compound & system & theory & heat of solution of Ge on Pt's site [eV] & heat of solution of Ge on Pt's site at saturation [eV] & change of volume by one atom of Ge on Pt's site [Å³] & binding energy of Ge on Pt's site with a vacancy [eV] \\
\hline
tetragonal diplatinum silicide & isolated Ge solute atom & r2SCAN & 1.84 & 1.90 & 3.5 & 0.50 \\